Simulation summary

41.4ZrO2–14.9La2O3–29.9SiO2–13.8TiO2 glass (mol%)
functional: r2SCAN+rVV10
remark: a learned potential made the glass
constant-volume specific heat (harmonic approximation, 500 K): 0.557 J/(g K)
constant-volume specific heat (harmonic approximation, 600 K): 0.579 J/(g K)

amorphous Ge16Se75Te9
functional: DFT (r2SCAN)
remark: a learned potential made the glass
zero-frequency dielectric constant: 10.735

73HfO2–27TiO2 glass (mol%)
functional: r2SCAN+rVV10
remark: a learned potential made the glass
density: 8.174 g/cm³
Young's modulus (Y): 147.152 GPa
average number of nearest neighbors per cation: 6.332
avg. bond length: 2.070 Å
formation energy per atom: -3.617 eV per atom

B73N27 glass (2.450 g/cm3)
functional: r2SCAN+rVV10
remark: a learned potential made the glass; this method failed its lab check; its conductivities tend to be low
Allen-Feldman thermal conductivity at 100 K: 0.460 W/(m·K)
Allen-Feldman thermal conductivity at 150 K: 0.832 W/(m·K)
Allen-Feldman thermal conductivity at 200 K: 1.19 W/(m·K)
Allen-Feldman thermal conductivity at 250 K: 1.49 W/(m·K)
Allen-Feldman thermal conductivity at 400 K: 2.07 W/(m·K)
Allen-Feldman thermal conductivity at 500 K: 2.29 W/(m·K)

amorphous Si0.73Zr0.2Ca0.07OxNy (N/(N+O) = 0.42)
functional: r2SCAN+rVV10
remark: a learned potential made the glass
density: 3.307 g/cm³
Young's modulus (Y): 123.801 GPa
average number of nearest neighbors per cation: 4.476
avg. bond length: 1.871 Å
formation energy per atom: -2.247 eV per atom

amorphous Sb20Se53.6Te26.4
functional: r2SCAN+D3
remark: a learned potential made the glass
formation energy per atom: -0.033 eV per atom

amorphous Ti39Y35Zr26 oxide
functional: r2SCAN+rVV10
remark: a learned potential made the glass
constant-volume specific heat (harmonic approximation, 500 K): 0.613 J/(g K)
constant-volume specific heat (harmonic approximation, 600 K): 0.634 J/(g K)

amorphous Hf67Ti25Ta8 oxide
functional: r2SCAN+rVV10
remark: a learned potential made the glass
density: 8.05 g/cm³

Zr33.33O66.67 glass, substitutional iridium on the zirconium site (Ir(Zr))
functional: hybrid DFT (HSE06)
remark: this method failed its lab check; a learned potential made the glass
site-to-site standard deviation of the ε(+1/0) transition level relative to the valence band maximum: 0.33 eV
site-to-site standard deviation of the ε(0/-1) transition level relative to the valence band maximum: 0.36 eV
site-to-site standard deviation of the ε(-1/-2) transition level relative to the valence band maximum: 0.48 eV
site-to-site standard deviation of the ε(-2/-3) transition level relative to the valence band maximum: 0.56 eV
site-to-site standard deviation of the ε(+1/-1) transition level relative to the valence band maximum: 0.27 eV
site-to-site standard deviation of the ε(-1/-3) transition level relative to the valence band maximum: 0.41 eV

46Nb2O5–54TiO2 glass (mol%)
functional: r2SCAN+rVV10
remark: a learned potential made the glass
minimum thermal conductivity at 300 K (Cahill-Pohl model): 0.93 W/(m·K)
high-temperature minimum thermal conductivity (Cahill model): 1.0 W/(m·K)
speed of sound (longitudinal): 4.93 km/s
shear wave velocity: 2.77 km/s

93Nb2O5–7La2O3 glass (mol%)
functional: r2SCAN+rVV10
remark: a learned potential made the glass
mean Z*_La: 4.85 e
mean Z*_Nb: 6.22 e
mean Z*_O: -2.52 e

amorphous Ta64Ge36 oxide
functional: r2SCAN with HSE06's shift
remark: a learned potential made the glass
calculated Eg (Tauc): 4.953 eV
index of refraction (n) for 633 nm light: 1.960